Simulation summary

With HSE06, we obtain for a barium–fluorine defect pair ($\mathrm{Ba_{Hf}}$–$\mathrm{F_{O}}$) in monoclinic hafnia (charge 0, spin 1/2, on the O site with 3 Hf at a mean 2.08 Å, about C1 symmetry, nucleus: Ba with 1 F at 2.40 Å and 7 O at 2.40 to 3.25 Å, part of the defect, 4.43 Å from the atom with the most spin) (remark: this charge is never the stable one; the isotropic part lacks core polarization) an isotropic ¹³⁷Ba hyperfine coupling a of 84.4 MHz and an anisotropic ¹³⁷Ba hyperfine parameter b (A∥ = a + 2b) of 27.6 MHz.